Q: What does HSE06 give for Ir2ZnB2 (iridium zinc boride) (space group I4/mmm, tetragonal) (geometry optimized at the r²SCAN level)?
A: The ballistic conductance per unit area across the (001) plane is 0.0664 ×10¹⁵ S/m², the ballistic conductance per unit area across the (100) plane is 0.204 ×10¹⁵ S/m², the ballistic conductance per unit area across the (110) plane is 0.211 ×10¹⁵ S/m², the ballistic conductance per unit area across the (101) plane is 0.198 ×10¹⁵ S/m² and the ballistic conductance per unit area across the (111) plane is 0.209 ×10¹⁵ S/m².

Q: What does HSE06 give for CuAu-type MgIn (remark: not checked against measurements)?
A: The ballistic conductance per unit area across the (001) plane is 0.861 ×10¹⁵ S/m², the ballistic conductance per unit area across the (100) plane is 0.926 ×10¹⁵ S/m², the ballistic conductance per unit area across the (110) plane is 1.01 ×10¹⁵ S/m², the ballistic conductance per unit area across the (101) plane is 0.908 ×10¹⁵ S/m², the ballistic conductance per unit area across the (111) plane is 0.996 ×10¹⁵ S/m² and the direction-averaged specific Sharvin conductance is 0.945 ×10¹⁵ S/m².

Q: What does HSE06 give for RhSi (rhodium monosilicide) (space group Pnma, orthorhombic) (remark: not checked against measurements)?
A: The ballistic conductance per unit area across the (001) plane is 0.232 ×10¹⁵ S/m², the ballistic conductance per unit area across the (100) plane is 0.103 ×10¹⁵ S/m², the ballistic conductance per unit area across the (010) plane is 0.312 ×10¹⁵ S/m², the ballistic conductance per unit area across the (110) plane is 0.276 ×10¹⁵ S/m², the ballistic conductance per unit area across the (101) plane is 0.169 ×10¹⁵ S/m² and the ballistic conductance per unit area across the (011) plane is 0.300 ×10¹⁵ S/m².

Q: What does r²SCAN give for YRh2Ge2 (yttrium rhodium germanide) (space group I4/mmm, tetragonal) (geometry optimized at the r²SCAN level)?
A: The ballistic conductance per unit area across the (001) plane is 0.560 ×10¹⁵ S/m², the ballistic conductance per unit area across the (100) plane is 0.401 ×10¹⁵ S/m², the ballistic conductance per unit area across the (110) plane is 0.388 ×10¹⁵ S/m², the ballistic conductance per unit area across the (101) plane is 0.427 ×10¹⁵ S/m² and the ballistic conductance per unit area across the (111) plane is 0.412 ×10¹⁵ S/m².

Task: estimate the r²SCAN + spin-orbit coupling result for Re2C (rhenium carbide) (space group P6_3/mmc, hexagonal) (remark: not checked against measurements).
Answer: ballistic conductance per unit area across the (0001) plane 0.885 ×10¹⁵ S/m², ballistic conductance per unit area across the (10-10) plane 0.505 ×10¹⁵ S/m², ballistic conductance per unit area across the (11-20) plane 0.501 ×10¹⁵ S/m², ballistic conductance per unit area across the (10-11) plane 0.560 ×10¹⁵ S/m² and direction-averaged specific Sharvin conductance 0.675 ×10¹⁵ S/m²

Task: estimate the r²SCAN result for the Ni-Ga compound Ni2Ga3 (space group P-3m1, trigonal) (geometry optimized at the r²SCAN level).
Answer: ballistic conductance per unit area across the (0001) plane 0.463 ×10¹⁵ S/m², ballistic conductance per unit area across the (10-10) plane 0.609 ×10¹⁵ S/m², ballistic conductance per unit area across the (11-20) plane 0.598 ×10¹⁵ S/m² and ballistic conductance per unit area across the (10-11) plane 0.578 ×10¹⁵ S/m²

Q: What does PBEsol give for ScCu4Sn (space group F-43m) (r2SCAN structure) (remark: the lattice has imaginary phonons at 295 K in one or more functionals)?
A: The ballistic conductance per unit area across the (001) plane is 0.618 ×10¹⁵ S/m², the ballistic conductance per unit area across the (110) plane is 0.630 ×10¹⁵ S/m² and the ballistic conductance per unit area across the (111) plane is 0.638 ×10¹⁵ S/m².

Task: estimate the HSE06 result for ScOsGe (scandium osmium germanide) (space group P-62m, hexagonal) (geometry optimized at the r²SCAN level).
Answer: ballistic conductance per unit area across the (0001) plane 0.369 ×10¹⁵ S/m², ballistic conductance per unit area across the (10-10) plane 0.0507 ×10¹⁵ S/m², ballistic conductance per unit area across the (11-20) plane 0.0510 ×10¹⁵ S/m² and ballistic conductance per unit area across the (10-11) plane 0.320 ×10¹⁵ S/m²

Q: What does LAK give for orthorhombic TiNiSi (r2SCAN-relaxed structure, b < a < c)?
A: The ballistic conductance per unit area across the (111) plane is 0.0742 ×10¹⁵ S/m².

Q: What does PBEsol give for SrNi5P3 (strontium nickel phosphide) (space group Cmcm, orthorhombic) (geometry optimized at the r²SCAN level, axis convention a < c < b)?
A: The ballistic conductance per unit area across the (111) plane is 0.417 ×10¹⁵ S/m².

Task: estimate the PBEsol result for full-Heusler LiRhGa2 (geometry optimized at the r²SCAN level).
Answer: ballistic conductance per unit area across the (001) plane 0.960 ×10¹⁵ S/m², ballistic conductance per unit area across the (110) plane 0.914 ×10¹⁵ S/m² and ballistic conductance per unit area across the (111) plane 0.946 ×10¹⁵ S/m²

Q: What does r²SCAN give for Zr5SiSb3 (space group P6_3/mcm, hexagonal) (geometry optimized at the r²SCAN level)?
A: The ballistic conductance per unit area across the (0001) plane is 0.327 ×10¹⁵ S/m², the ballistic conductance per unit area across the (10-10) plane is 0.231 ×10¹⁵ S/m², the ballistic conductance per unit area across the (11-20) plane is 0.230 ×10¹⁵ S/m² and the ballistic conductance per unit area across the (10-11) plane is 0.290 ×10¹⁵ S/m².

Q: What does r²SCAN + spin-orbit coupling give for β′-AgZn (space group Pm-3m, cubic) (remark: not checked against measurements)?
A: The ballistic conductance per unit area across the (001) plane is 0.917 ×10¹⁵ S/m², the ballistic conductance per unit area across the (110) plane is 0.897 ×10¹⁵ S/m², the ballistic conductance per unit area across the (111) plane is 0.951 ×10¹⁵ S/m² and the direction-averaged specific Sharvin conductance is 0.919 ×10¹⁵ S/m².

Task: estimate the HSE06 result for ε-Au3In (a < b setting) (remark: not checked against measurements).
Answer: ballistic conductance per unit area across the (111) plane 0.804 ×10¹⁵ S/m² and direction-averaged specific Sharvin conductance 0.798 ×10¹⁵ S/m²

Q: What does r²SCAN give for D022-TiGa3 (space group I4/mmm, tetragonal) (remark: not checked against measurements)?
A: The ballistic conductance per unit area across the (001) plane is 0.495 ×10¹⁵ S/m², the ballistic conductance per unit area across the (100) plane is 0.547 ×10¹⁵ S/m², the ballistic conductance per unit area across the (110) plane is 0.499 ×10¹⁵ S/m², the ballistic conductance per unit area across the (101) plane is 0.548 ×10¹⁵ S/m², the ballistic conductance per unit area across the (111) plane is 0.504 ×10¹⁵ S/m² and the direction-averaged specific Sharvin conductance is 0.524 ×10¹⁵ S/m².

Q: What does r²SCAN + spin-orbit coupling give for Pd5GaP (space group P4/mmm) (r2SCAN structure) (remark: the lattice has imaginary phonons at 295 K in one or more functionals)?
A: The ballistic conductance per unit area across the (001) plane is 0.243 ×10¹⁵ S/m², the ballistic conductance per unit area across the (100) plane is 0.185 ×10¹⁵ S/m², the ballistic conductance per unit area across the (110) plane is 0.193 ×10¹⁵ S/m², the ballistic conductance per unit area across the (101) plane is 0.198 ×10¹⁵ S/m² and the ballistic conductance per unit area across the (111) plane is 0.193 ×10¹⁵ S/m².

Q: What does HSE06 give for CsCl-type RhIn (space group Pm-3m) (r2SCAN structure) (remark: the lattice has imaginary phonons at 295 K in one or more functionals)?
A: The ballistic conductance per unit area across the (001) plane is 0.525 ×10¹⁵ S/m², the ballistic conductance per unit area across the (110) plane is 0.464 ×10¹⁵ S/m² and the ballistic conductance per unit area across the (111) plane is 0.476 ×10¹⁵ S/m².

Q: What does LAK give for Ba2NiSi3 (barium nickel silicide) (space group P-62m, hexagonal) (geometry optimized at the r²SCAN level)?
A: The ballistic conductance per unit area across the (0001) plane is 0.414 ×10¹⁵ S/m², the ballistic conductance per unit area across the (10-10) plane is 0.109 ×10¹⁵ S/m², the ballistic conductance per unit area across the (11-20) plane is 0.110 ×10¹⁵ S/m² and the ballistic conductance per unit area across the (10-11) plane is 0.388 ×10¹⁵ S/m².

Q: What does HSE06 give for YTe2 (yttrium telluride) (space group P4/nmm, tetragonal) (geometry optimized at the r²SCAN level) (remark: without dispersion, so weakly bound layers or chains may lie too far apart)?
A: The ballistic conductance per unit area across the (001) plane is 0.0102 ×10¹⁵ S/m², the ballistic conductance per unit area across the (100) plane is 0.380 ×10¹⁵ S/m², the ballistic conductance per unit area across the (110) plane is 0.313 ×10¹⁵ S/m², the ballistic conductance per unit area across the (101) plane is 0.340 ×10¹⁵ S/m² and the ballistic conductance per unit area across the (111) plane is 0.295 ×10¹⁵ S/m².

Task: estimate the HSE06 result for Ta3Sb (space group Pm-3n) (r2SCAN structure).
Answer: ballistic conductance per unit area across the (001) plane 0.227 ×10¹⁵ S/m², ballistic conductance per unit area across the (110) plane 0.239 ×10¹⁵ S/m² and ballistic conductance per unit area across the (111) plane 0.247 ×10¹⁵ S/m²

Q: What does LAK give for La2Rh7 (space group R-3m) (r2SCAN structure)?
A: The ballistic conductance per unit area across the (0001) plane is 0.385 ×10¹⁵ S/m², the ballistic conductance per unit area across the (10-10) plane is 0.620 ×10¹⁵ S/m², the ballistic conductance per unit area across the (11-20) plane is 0.636 ×10¹⁵ S/m² and the ballistic conductance per unit area across the (10-11) plane is 0.618 ×10¹⁵ S/m².

Task: estimate the PBEsol result for the Rb-Hg compound RbHg2 (space group Imma, orthorhombic) (crystal structure from r²SCAN, cell edges a, b, c in order of increasing length).
Answer: ballistic conductance per unit area across the (111) plane 0.363 ×10¹⁵ S/m²

Q: What does HSE06 give for BaCu8As4 (space group I4/m) (r2SCAN structure)?
A: The ballistic conductance per unit area across the (001) plane is 0.464 ×10¹⁵ S/m², the ballistic conductance per unit area across the (100) plane is 0.220 ×10¹⁵ S/m², the ballistic conductance per unit area across the (110) plane is 0.226 ×10¹⁵ S/m², the ballistic conductance per unit area across the (101) plane is 0.447 ×10¹⁵ S/m² and the ballistic conductance per unit area across the (111) plane is 0.432 ×10¹⁵ S/m².

Task: estimate the HSE06 result for WP2 (tungsten diphosphide) (space group Cmc2_1, orthorhombic) (geometry optimized at the r²SCAN level, axis convention a < c < b).
Answer: ballistic conductance per unit area across the (001) plane 0.174 ×10¹⁵ S/m², ballistic conductance per unit area across the (100) plane 0.161 ×10¹⁵ S/m², ballistic conductance per unit area across the (010) plane 0.0858 ×10¹⁵ S/m², ballistic conductance per unit area across the (110) plane 0.157 ×10¹⁵ S/m², ballistic conductance per unit area across the (101) plane 0.161 ×10¹⁵ S/m² and ballistic conductance per unit area across the (011) plane 0.168 ×10¹⁵ S/m²